Calculated properties

A defect pair of aluminum on a lattice site and beryllium on a lattice site in diamond (C) (charge 0, spin 1/2, about Cs symmetry, nucleus: C with 3 C at 1.50 to 1.53 Å and 1 Al at 1.87 Å, 2.78 Å from the atom with the most spin, mean of 2 alike) was studied in r²SCAN on HSE06 geometries (remark: in a test radical the isotropic part was over 25% off the all-electron value), where its isotropic ¹³C hyperfine coupling constant equals 19.6 MHz and its dipolar ¹³C hyperfine coupling constant T (A∥ = a_iso + 2T) equals 9.01 MHz.
Within HISS + transition-state theory with a kT/h prefactor, a regular Al-O bond near the interface of Al2O3 on Ge(001) (0.9 Å into the amorphous Al2O3 from interface 1, the upper (001) face of Ge against Al2O3, total charge 0, reaction: Al-O + HF → Al-F + H-O) (remark: one path at one site in one model; a route with other bond changes is lower; not checked against measurements) is found to have a log10 of the ZPE-corrected forward rate constant in s⁻¹ at 125 °C of 0.2 and a log10 of the ZPE-corrected forward rate constant in s⁻¹ at 400 °C of 5.7.
an O vacancy near the a-Al2O3/ZnO(11-20) interface (3-coordinated site (all Al) in amorphous Al2O3, 2.3 Å away from interface 2) was studied in DFT-HSE06 (remark: one site in one model; a nearby site is lower; a lower state of another sort isn't counted; not converged with the cell's size; a lower structure may be missing; this method missed its lab check), where its ε(+2/+1) − E_VBM, ZnO equals 1.84 eV, its thermodynamic transition level (+2/+1), energy below the conduction band edge of ZnO equals 0.68 eV, its (+2/+1) charge transition level above the a-Al2O3 VBM equals 2.30 eV and its separation between the amorphous Al2O3 conduction-band edge and the +2/+1 trap level, E_C − E_t equals 3.14 eV.
ZnS (space group F-43m, cubic) (under [100] uniaxial tensile stress) was studied in DFT-PBEsol (remark: past the first instability in r2SCAN), where its tensile Cauchy stress σ at a strain of 47.5% equals 30.2 GPa, its tensile Cauchy stress σ at a strain of 50% equals 30.0 GPa and its tensile Cauchy stress σ at a strain of 52.5% equals 29.0 GPa.
The etch step HF(g) → F (on 1 W) + H (on 1 N) (HF splitting its H-F bond, starting over W and N) on bare tetragonal W2N(001), of the β-Mo2N type (A = 1.46 nm² per surface cell) was studied in r²SCAN+rVV10 (remark: not checked against measurements; the surface is metastable, as it has a lower form), where its saddle-point energy relative to the separated reactants equals -0.42 eV and its E_a,rev equals 1.42 eV.
Within r²SCAN on r²SCAN+rVV10 geometries, the reaction As-Se + H2 → As-H + H-Se of one molecule with one As-Se bond in As2Se3 (amorphous) (at one 2.46 Å bond picked as typical, with the attacked As bonded to 3 Se, and the leaving Se to 1 Se and 1 As at an angle of 108° to the bond) (remark: barely checked against measurements; a learned potential made the glass; other bonds change too; probably about 0.2 eV too low, to judge by coupled cluster on molecules) is found to have a transition state energy E_TS (referenced to the free gas and pristine glass) of 1.97 eV and an energy barrier relative to the most stable pre-reaction complex at the bond of 1.34 eV.
The reaction Ga(Me2amd)* + F* + H(Me2amd)(g) → Ga(Me2amd)2* + HF(g) (Me2amd = N,N'-dimethylacetamidinate) at a top Ga atom (originally bonded to 6 F) on GaF3(01-12) at its sixfold site (2.01 nm² cell) was studied in rev-vdW-DF2//r²SCAN+rVV10 (remark: not checked against measurements; a state may be metastable), where its reaction energy for uptake of the ligand equals 0.42 eV.
Within optB88-vdW//rev-vdW-DF2, the reaction SiH3N(CH3)2* → SiH2N(CH3)2* + H* on Si-terminated Mo3Si(110) precovered with 5.9 I per nm² (1.35 nm² cell) (remark: the same calculation in rev-vdW-DF2 missed its lab check on clean surfaces' barriers; the layer rearranges into a higher form than its reference, and a lower one may exist; getting through the layer probably has a higher barrier) is found to have an activation energy (E_a) relative to the adsorbed reactant state of 1.23 eV and a transition-state level on the energy profile, with the gas-phase reactant as zero of 0.72 eV.
A Zn atom (bonded to 3 O; to 4 O without the defect; 1.64 Å from the defect) at an O vacancy (charge 0; the missing O was bonded to 1 In, 1 Ga and 1 Zn; nearest metals Ga at 1.6 Å, Zn at 1.6 Å, In at 1.9 Å, Ga at 3.5 Å and Ga at 3.6 Å) in a-InGaZnO4 (cooling rate 3 K/ps) was studied in DFT-r2SCAN (remark: not checked against measurements; a learned potential made the glass; with the core hole its sign may differ), where its initial-state zinc 1s core-electron binding energy minus its mean value in the film without defects equals 0.83 eV and its defect-induced initial-state shift in the Zn 1s binding energy of the same atom equals 1.08 eV.
The recoil ejection of HfF from the surface of (-111) surface of monoclinic HfO2, originally clean, then F-substituted (O replaced by 2 F, 5.3 per nm²) (centre-of-mass kick of 20.54 eV on HfF along the outward normal, anchored by 3 Hf-O and 4 Hf-F bonds, Hf 1.86 Å under the highest atom, 1.31 nm² cell, 0 K, one trajectory, fragment defined as the kicked atoms plus attached ligands, excluding any that came off) was studied in r²SCAN molecular dynamics (remark: may be off, as the trajectory didn't conserve energy well), where its restoring force on the departing fragment at 113.55 fs equals 0.19 eV/Å, its restoring force on the departing fragment at 142.77 fs equals 1.12 eV/Å, its restoring force on the departing fragment at 171.8 fs equals -3.01 eV/Å, its restoring force on the departing fragment at 198.38 fs equals 4.79 eV/Å and its restoring force on the departing fragment at 234.59 fs equals 3.34 eV/Å.
Within DD-PBE0 on HSE06 geometries, N on O's site next to P on Si's site in ZrSiO4 (space group I41/amd) (charge -1, spin 1/2, about C1 symmetry, nucleus: Si with 4 O at 1.61 to 1.63 Å, 3.68 Å from the atom with the most spin) (remark: this charge is never the stable one) is found to have a net spin within the atom's Voronoi cell of 0.005 electrons.
A Ga atom (bonded to 4 O; 2.69 Å from the defect) at an O vacancy holding one H (charge -1; as H on metal; the missing O was bonded to 2 Ga and 1 Zn; nearest metals Ga at 1.5 Å, Ga at 1.5 Å, Zn at 2.1 Å, Zn at 3.5 Å and Zn at 3.6 Å) in amorphous InGaZnO_x (In/Ga/Zn molar ratio 1/4/1) was studied in DFT-r2SCAN (remark: not checked against measurements; a learned potential made the glass; metals trap two of the electrons, and in HSE06 such forms are almost never as stable as charge +1; without the cell's charged background, about 0.2 eV higher per unit of positive charge; with the core hole its sign may differ), where its initial-state gallium 1s core-electron binding energy minus its mean value in the film without defects equals 0.03 eV and its defect-induced initial-state shift in the Ga 1s binding energy of the same atom equals -0.03 eV.
Within PBEsol on HSE06 geometries, a defect pair of bismuth on a lattice site and a single vacancy in diamond-cubic Ge (space group Fd-3m, cubic) (at the measured lattice, charge -2, spin 1/2, about Cs symmetry, nucleus: Ge with 3 Ge at 2.44 to 2.45 Å and 1 Bi at 2.73 Å, 4.62 Å from the atom with the most spin, mean of 2 alike) (remark: probably depends on the cell's size; sensitive to the k-mesh; the isotropic part lacks core polarization) is found to have an isotropic hyperfine coupling A_iso of the ⁷³Ge nucleus of -1.74 MHz and a b(⁷³Ge) (hyperfine tensor with A∥ = a + 2b) of -1.06 MHz.
Within G0W0@ωB97X-D3(BJ)//ωB97X-D3(BJ), gaseous GaCp3 (name: tris(cyclopentadienyl)gallium) (remark: not checked against measurements) is found to have a vertical ionization energy from occupied level 8 (counted from the HOMO, degenerate levels as one) of 13.6 eV, a vertical ionization energy from occupied level 9 (counted from the HOMO, degenerate levels as one) of 13.8 eV, a vertical ionization energy from occupied level 10 (counted from the HOMO, degenerate levels as one) of 14.8 eV, a vertical ionization energy from occupied level 11 (counted from the HOMO, degenerate levels as one) of 17.1 eV, a vertical ionization energy from occupied level 12 (counted from the HOMO, degenerate levels as one) of 17.8 eV and a vertical ionization energy from occupied level 13 (counted from the HOMO, degenerate levels as one) of 22.0 eV.
the transition state in the aqueous cleavage of the Si-O bond of SiH(CH3)2-OSiH3 (a cluster model of a silylated oxide or low-k film) by H3PO4 (3 further explicit waters, etchant at 1 mol/L, direct path with no adduct; at this point: Si-O forms, Si-O breaks and 2 H transfers) was studied in ωB97M-V/SMD//B3LYP-D4, where its Wiberg bond index of the Si–O bond to the leaving group equals 0.43, its q_IAO(central Si) equals 1.33 e, its charge of the departing O atom in the intrinsic atomic orbital basis equals -0.93 e and its WBI of the forming Si–O bond equals 0.31.
Within LAK on r²SCAN geometries, an O atom (bonded to 2 In and 2 Zn; 3.69 Å from the defect) at interstitial H (charge +1; as a hydroxyl; nearest metals Zn at 2.4 Å, Ga at 2.4 Å, In at 2.4 Å, Zn at 2.6 Å and In at 2.7 Å) in amorphous InGaZnO_x (In/Ga/Zn molar ratio 2/1/3) (remark: such values missed their lab check; a learned potential made the glass; includes a lasting rearrangement of the glass) is found to have a nuclear quadrupole coupling constant C_Q of ¹⁷O of -2.47 MHz.